PBE predicts that ordered Hf0.5Zr0.5O2 in Pc, monoclinic (+2.25% biaxial strain parallel to (010)) has a hole mass (harmonic mean over directions) of 1.843 m_e, an energy relative to the unstrained cell of 15.04 meV/atom and a mean in-plane stress, positive in tension of 9.520 GPa.
r2SCAN+rVV10 gives ScNbO4 (scandium niobate) in I-4m2, tetragonal a hole mass (harmonic mean over directions) of 1.764 m_e.
PBEsol predicts that LiC in Immm, orthorhombic (biaxially strained by +3% in the (010) plane, cell otherwise fixed) has a hole mass (harmonic mean over directions) of 1.774 m_e, an energy relative to the unstrained cell of 5.303 meV/atom and a mean in-plane stress, positive in tension of 2.599 GPa.
LAK predicts that Li2HOI in Pnma, orthorhombic (remark: doubtful) has a hole mass (harmonic mean over directions) of 2.475 m_e.
PBE predicts that ZnWO4 in P2/c (-0.5% biaxial strain in the (001) plane) (remark: doubtful) has a hole mass (harmonic mean over directions) of 1.691 m_e.
PBEsol predicts that willemite-II silicon nitride (+3% biaxial strain parallel to (001)) (remark: doubtful) has a hole mass (harmonic mean over directions) of 1.355 m_e.
AM05 predicts that HfO2 (hafnium oxide) in Pca2_1, orthorhombic (+2% axial strain in the [100] direction) has a hole mass (harmonic mean over directions) of 2.133 m_e.
GFN1-xTB (tight binding) predicts that ordered W0.5Mo0.5Se2 in P-6m2, hexagonal (+1.6% biaxial strain parallel to (0001)) has a hole mass (harmonic mean over directions) of 0.612 m_e, an energy relative to the unstrained cell of 5.404 meV/atom and a mean in-plane stress, positive in tension of 2.699 GPa.
PBE+D3 predicts that LaGaO3 (lanthanum gallate) in Imma, orthorhombic (+1.5% axial strain in the [001] direction) (remark: doubtful) has a hole mass (harmonic mean over directions) of 1.526 m_e.
r2SCAN predicts that ordered Al2Hf0.5Ti0.5O5 in Amm2, orthorhombic (-2.4% biaxial strain parallel to (001)) has a hole mass (harmonic mean over directions) of 0.989 m_e.
r2SCAN gives CaI2 in Pnnm a hole mass (harmonic mean over directions) of 0.708 m_e.
RPBE predicts that K4ZnP2 in C2221 (+3% biaxial strain in the (001) plane) (remark: doubtful) has a hole mass (harmonic mean over directions) of 1.520 m_e.
LDA gives BaHgO2 in R-3m, rhombohedral a hole mass (harmonic mean over directions) of 1.164 m_e.
LAK gives HfZr2SnO8 in P-4m2, tetragonal (remark: doubtful) a hole mass (harmonic mean over directions) of 1.545 m_e.
r2SCAN gives Cs6OCl4 in R-3c, rhombohedral (+1% axial strain in the [0001] direction) (remark: doubtful) a hole mass (harmonic mean over directions) of 6.664 m_e.
LDA predicts that ordered Sc0.8In0.2N in C2/m, monoclinic has a hole mass (harmonic mean over directions) of 0.521 m_e.